At the mBJ level, BiNa5O5 (space group C2/m) shows a mean electron mass of 0.85 electron masses.
At the GGA-PBEsol level, Sc2Ni2O7 (space group Fd-3m) shows a mean electron mass of 0.86 electron masses.
According to HSEsol+SOC, Br2ClTl3 (space group P-3m1) (remark: doubtful) has a mean electron mass of 0.30 electron masses.
At the GGA-PBEsol level, AlInS2Te2Zn (space group C2) (remark: doubtful) shows a mean electron mass of 0.23 electron masses.
At the rSCAN level, O6PbTa2 (space group P-31m) shows a mean electron mass of 0.89 electron masses.
According to vdW-DF-C09, Br6CsTa (space group C2/m) (remark: doubtful: it relaxed to a cell whose proportions differ from the given one's by over 8%) has a mean electron mass of 1.00 electron masses.
According to HSE06, CsKO4Os (space group I-4) has a mean electron mass of 3.42 electron masses.
At the GGA-PBEsol level, Al4As5B2P (space group P3m1) (remark: doubtful: the gap is so narrow that the bands may be inverted) shows a mean electron mass of 0.12 electron masses.
According to LDA, CS2 (space group Pbcn) has a mean electron mass of 0.99 electron masses.
According to GGA-PBEsol, AuCsHgTe2 (space group Cmme) has a mean electron mass of 0.38 electron masses.
According to r²SCAN, In2O5Si (space group Pnma) has a mean electron mass of 0.33 electron masses.
At the r²SCAN level, Cs2Sr2PAs (space group P4mm) shows a mean electron mass of 0.26 electron masses.